## ordered Al0.6In0.4P0.6Sb0.4 (Cm, #8)
PET-OMAD-S (machine-learned potential) results
shear modulus (Hill average): 30.12 GPa
Young's modulus (Hill average): 77.64 GPa
Poisson's ratio (Hill average): 0.289
Vickers hardness (empirical estimate): 4.548 GPa
longitudinal speed of sound in a polycrystal: 4.916 km/s
transverse speed of sound in a polycrystal: 2.678 km/s

## Hf2PtNiGe2 (P-4m2, #115)
SevenNet-l3i5+D3(BJ) (machine-learned potential) results
shear modulus (Hill average): 46.54 GPa
Young's modulus (Hill average): 127.6 GPa
elastic constant C11: 227.8 GPa
elastic constant C12: 118.7 GPa
elastic constant C13: 140.9 GPa
elastic constant C33: 233.4 GPa

## ordered CdS0.5Se0.25Te0.25 (P3m1, #156)
MACE-MPA-0 (machine-learned potential) results
shear modulus (Hill average): 13.42 GPa
Young's modulus (Hill average): 36.28 GPa
elastic constant C11: 57.81 GPa
elastic constant C12: 33.13 GPa
elastic constant C13: 28.67 GPa
elastic constant C33: 71.62 GPa

## Na2TaAsO6 (R-3, #148)
MACE-MPA-0 (machine-learned potential) results
shear modulus (Hill average): 55.31 GPa
Young's modulus (Hill average): 147.7 GPa
Poisson's ratio (Hill average): 0.336
longitudinal speed of sound in a polycrystal: 6.118 km/s
transverse speed of sound in a polycrystal: 3.044 km/s
elastic Debye temperature: 456.3 K

## Bi2O2Se (I4/mmm, #139)
MACE-MPA-0 (machine-learned potential) results
shear modulus (Hill average): 18.13 GPa
Young's modulus (Hill average): 50.89 GPa
elastic constant C11: 149.2 GPa
elastic constant C12: 79.08 GPa
elastic constant C13: 53.98 GPa
elastic constant C33: 129.5 GPa
experimental value: Young's modulus = 59.9 GPa

## CdHg2Zn3Se6 (Cm, #8)
SevenNet-l3i5+D3(BJ) (machine-learned potential) results
shear modulus (Hill average): 13.59 GPa
Young's modulus (Hill average): 37.62 GPa
Poisson's ratio (Hill average): 0.384
longitudinal speed of sound in a polycrystal: 3.384 km/s
transverse speed of sound in a polycrystal: 1.466 km/s
elastic Debye temperature: 166.6 K

## FeMn2Ni (P2/m, #10)
PET-OMat-S (machine-learned potential) results
shear modulus (Hill average): 90.91 GPa
Young's modulus (Hill average): 211.8 GPa
Poisson's ratio (Hill average): 0.165
longitudinal speed of sound in a polycrystal: 5.198 km/s
transverse speed of sound in a polycrystal: 3.293 km/s
elastic Debye temperature: 483.2 K

## RuPdNi2Si8 (P4/mmm, #123)
PET-OMat-S (machine-learned potential) results
shear modulus (Hill average): 30.32 GPa
Young's modulus (Hill average): 85.12 GPa
elastic constant C11: 170.5 GPa
elastic constant C12: 133.1 GPa
elastic constant C13: 136.2 GPa
elastic constant C33: 175.6 GPa

## Cu3Zn3P4 (P-43m, #215)
PET-OMAD-S (machine-learned potential) results
shear modulus (Hill average): 30.15 GPa
Young's modulus (Hill average): 81.93 GPa
elastic constant C11: 130.7 GPa
elastic constant C12: 79.73 GPa
elastic constant C44: 33.74 GPa

## ZrSe2 (P-3m1, #164)
PBE+D3(BJ) results
shear modulus (Hill average): 26.58 GPa
Young's modulus (Hill average): 63.79 GPa
elastic constant C11: 110.4 GPa
elastic constant C12: 22.00 GPa
elastic constant C13: 8.66 GPa
elastic constant C33: 48.50 GPa

## Rh2NiCu (Cm, #8)
PET-OMat-S (machine-learned potential) results
shear modulus (Hill average): 71.78 GPa
Young's modulus (Hill average): 191.5 GPa
Poisson's ratio (Hill average): 0.334
longitudinal speed of sound in a polycrystal: 5.210 km/s
transverse speed of sound in a polycrystal: 2.601 km/s
elastic Debye temperature: 371.1 K

## Li2NbBiO6 (R3)
MACE-MPA-0 (machine-learned potential) results
shear modulus (Hill average): 29.27 GPa
Young's modulus (Hill average): 77.71 GPa
elastic constant C11: 158.3 GPa
elastic constant C12: 75.32 GPa
elastic constant C13: 26.50 GPa
elastic constant C33: 121.5 GPa

## ordered Hg0.2Zn0.8Se0.6Te0.4 (R3m, #160)
SevenNet-l3i5 (machine-learned potential) results
shear modulus (Hill average): 17.23 GPa
Young's modulus (Hill average): 46.03 GPa
elastic constant C11: 71.64 GPa
elastic constant C12: 34.08 GPa
elastic constant C13: 30.69 GPa
elastic constant C33: 87.74 GPa

## Y2Mn2O7 (Fd-3m, #227)
SevenNet-l3i5 (machine-learned potential) results
shear modulus (Hill average): 90.67 GPa
Young's modulus (Hill average): 233.3 GPa
elastic constant C11: 302.2 GPa
elastic constant C12: 122.4 GPa
elastic constant C44: 91.20 GPa
Poisson's ratio (Hill average): 0.287

## OsPb (P213, #198)
r²SCAN results
shear modulus (Hill average): 44.56 GPa
Young's modulus (Hill average): 121.2 GPa
elastic constant C11: 186.6 GPa
elastic constant C12: 123.2 GPa
elastic constant C44: 56.01 GPa
Poisson's ratio (Hill average): 0.360

## AuAlTe2 (P3m1, #156)
SevenNet-0 (machine-learned potential) results
shear modulus (Hill average): 8.88 GPa
Young's modulus (Hill average): 24.97 GPa
elastic constant C11: 53.36 GPa
elastic constant C12: 38.05 GPa
elastic constant C13: 37.05 GPa
elastic constant C33: 71.80 GPa